Compound & Space group & Case & Theory & Cleavage energy [J/m²] \\
\hline
ScI3 & R-3 & sheet, 4 layers & r2SCAN+D3(BJ) & 0.21 \\